Relaxed structures from a DFT study of gaseous CuCp(NCMe); name: (acetonitrile)(cyclopentadienyl)copper

They can include metastable forms and fragments. An ion may have rearranged or come apart. Learned potentials proposed many of the starting structures.

The anion of CuCp(NCMe) (7 C, 1 Cu, 8 H and 1 N atoms, charge -1, doublet), relaxed in ωB97X-D3(BJ):
17
pbc="F F F"
Cu -0.065 0.633 0.581
C -0.893 -1.813 0.656
C 0.21 -2.063 -0.194
C 1.375 -1.53 0.408
C 1.001 -0.943 1.651
C -0.415 -1.121 1.807
H -1.932 -2.092 0.465
H 0.163 -2.542 -1.176
H 2.384 -1.55 -0.009
H 1.681 -0.526 2.397
H -1 -0.866 2.695
C -0.396 2.226 -1.973
C -0.374 2.28 -0.438
N -0.544 3.324 0.197
H -0.584 3.222 -2.415
H 0.566 1.837 -2.344
H -1.177 1.524 -2.308
